Simulation summary

DFT (r2SCAN) gives an O atom (bonded to 2 In and 2 Ga; 3.95 Å from the defect) at interstitial H (charge +1; as a hydroxyl; nearest metals Ga at 2.5 Å, Ga at 2.5 Å, In at 2.7 Å, In at 2.7 Å and In at 3.0 Å) in a-InGaZnO4 obtained at a quenching rate of 3 K ps⁻¹ (remark: not checked against measurements; a learned potential made the glass; without the cell's charged background, about 0.2 eV higher per unit of positive charge; with the core hole its sign may differ) an initial-state contribution to the O 1s binding energy shift from the average over O atoms in the defect-free film of 0.17 eV and a defect-induced initial-state shift in the O 1s binding energy of the same atom of 0.06 eV.

DFT (r2SCAN) predicts that an O atom (bonded to 1 In and 2 Ga; 3.08 Å from the defect) at an O vacancy (charge 0; the missing O was bonded to 1 In and 3 Ga; nearest metals In at 1.8 Å, Ga at 1.9 Å, Ga at 2.3 Å, Ga at 2.3 Å and Ga at 3.2 Å) in amorphous In-Ga-O with In:Ga = 1:2 (remark: not checked against measurements; a learned potential made the glass; with the core hole its sign may differ) has an initial-state contribution to the O 1s binding energy shift from the average over O atoms in the defect-free film of -0.15 eV and a defect-induced initial-state shift in the O 1s binding energy of the same atom of -0.17 eV.